{"compound": "rubidium scandium oxide RbScO₂", "space_group": "P6₃/mmc", "system": "(112̄0) slab, t_film = 8.2 Å", "method": "DFT (PBE)", "electron affinity [eV]": 1.01}
{"compound": "tantalum vanadium oxide TaVO₅", "space_group": "P2₁/m", "system": "(010) slab, t_film = 3.7 Å", "method": "DFT (PBE)", "electron affinity [eV]": 5.00}
{"compound": "Ga2AlPAs2", "space_group": "Imm2", "system": "(010) surface, 8.0 Å film", "method": "HSE06@PBE", "electron affinity [eV]": 3.76}
{"compound": "6H-cadmium diiodide", "space_group": "P3̄m1", "system": "sheet, 1 monolayer", "method": "vdW-DF", "electron affinity [eV]": 4.17}
{"compound": "ordered Mg₀.₅Zn₀.₅O(112̄0) surface", "space_group": "P3m1", "system": "t_film = 9.9 Å", "method": "DFT-LDA", "electron affinity [eV]": 4.13}
{"compound": "YInSSe2", "space_group": "R3m", "system": "sheet, 2 layers", "method": "PBE+D3(BJ)", "remark": "doubtful", "electron affinity [eV]": 6.00}
{"compound": "chalcopyrite ZnGeAs2", "space_group": "I-42d", "system": "(110) surface, 10.2 Å film", "method": "r2SCAN meta-GGA", "electron affinity [eV]": 4.59, "measured": "ZnGeAs2 (chalcopyrite, I-42d): electron affinity = 4.2 eV"}
{"compound": "ordered ScTa₀.₅Nb₀.₅O₄(001) surface", "space_group": "Immm", "system": "t_film = 10.3 Å", "method": "DFT (PBEsol)", "electron affinity [eV]": 5.01}
{"compound": "stishovite (silicon(IV) oxide)", "system": "(100) slab, t_film = 4.2 Å", "method": "DFT (PBEsol)", "electron affinity [eV]": 4.17, "measured": "SiO2 (phase not stated): electron affinity = 0.9 eV"}
{"compound": "TiGeO₄(010) surface", "space_group": "Cmmm", "system": "t_film = 16.3 Å", "method": "HSE03", "electron affinity [eV]": 6.24}
{"compound": "ordered Sn₀.₅Ge₀.₅O₂(010) surface", "space_group": "Cmmm", "system": "t_film = 6.6 Å", "method": "SCAN", "electron affinity [eV]": 6.52}
{"compound": "ordered Ta₀.₅Nb₀.₅As₀.₅P₀.₅(010) surface", "space_group": "Imm2", "system": "t_film = 3.4 Å", "method": "DFT (PBEsol)", "electron affinity [eV]": 4.86}
{"compound": "ordered W₀.₅Mo₀.₅Se₂", "space_group": "Pmma", "system": "sheet, 4-layer", "method": "PBE+D3(BJ)", "electron affinity [eV]": 4.00}
{"compound": "Al₃P₂As(100) surface", "space_group": "Pmn2₁", "system": "t_film = 3.9 Å", "method": "r2SCAN+D3(BJ)", "electron affinity [eV]": 3.67}
{"compound": "ordered TiPtGe₀.₅Si₀.₅(112̄0) surface", "space_group": "R3m", "system": "t_film = 8.3 Å", "method": "HSE03", "remark": "doubtful: the step to a band edge, which was taken from another method's bands, may not hold here", "electron affinity [eV]": 4.01}
{"compound": "MgSc₂GeO₆(010) surface", "space_group": "P2₁/c", "system": "t_film = 8.0 Å", "method": "r2SCAN meta-GGA", "electron affinity [eV]": 3.04}